First-principles data

r2SCAN+SOC predicts that a sheet of ordered PtS₀.₅Se₁.₅ (remark: doubtful) has an electron affinity of 4.56 eV.